Calculated properties

## R-3c CaCO3(10-14) on P3221 SiO2(10-10)
r2SCAN+rVV10 with HSE06 band edges results
valence-band offset (CaCO₃ minus SiO₂): 0.793 eV
conduction-band offset (CaCO₃ minus SiO₂): 0.0616 eV

## tetragonal dititanium nitride (210) deposited on cubic zinc sulfide (110)
r2SCAN+rVV10 results
shortest distance across the interface: 2.36 Å
interface dipole: -0.802 eV

## CuCaGe₂ (No. 63)
r²SCAN results
crystallographic density Dx: 5.42 g/cc
energy relative to competing phases: 21 meV atom⁻¹
atomization energy per atom: 3.88 eV atom⁻¹
N(EF): 0.27 per eV per atom

## R-3 Pd20Te7(10-11) on R-3m TlBiTe2(11-20)
r2SCAN+rVV10 results
shortest distance across the interface: 2.64 Å
interface dipole: 0.330 eV

## orthorhombic calcium titanate (010)/cubic lanthanum nitride (100) interface
r2SCAN+rVV10 with HSE06 band edges results
valence-band offset (CaTiO₃ minus LaN): -1.84 eV
conduction-band offset (CaTiO₃ minus LaN): 1.45 eV

## cubic neodymium monosulfide (100) deposited on cubic zinc telluride (100)
r2SCAN+rVV10 results
remark: this method failed a lab check: work of separation
ideal work of separation: 0.624 J m⁻²

## interface of aluminum arsenide with InAlAs (In content 31.25%) on In₀.₁₂₅Ga₀.₈₇₅As(001)
HSE06 + spin-orbit coupling results
conduction-band offset (In₀.₃₁₂₅Al₀.₆₈₇₅As minus AlAs): 0.157 eV
valence-band offset (AlAs minus In₀.₃₁₂₅Al₀.₆₈₇₅As): -0.254 eV
calculated bandgap of AlAs: 1.93 eV
calculated bandgap of In₀.₃₁₂₅Al₀.₆₈₇₅As: 1.84 eV

## cubic calcium fluoride (110) deposited on rhombohedral zinc hexafluorostannate (01-12)
r2SCAN+rVV10 results
ideal work of separation: 0.272 J m⁻²
shortest distance across the interface: 2.35 Å
interface dipole: 0.239 eV